Calculated properties

With rVV10, we obtain for ordered Ta0.75Nb0.25Se2 [R3m] (remark: doubtful: the cell and its end members may not have kept one structure) a ΔH_mix relative to TaSe2 (R3m) and NbSe2 (R3m) of -2.808 meV atom⁻¹.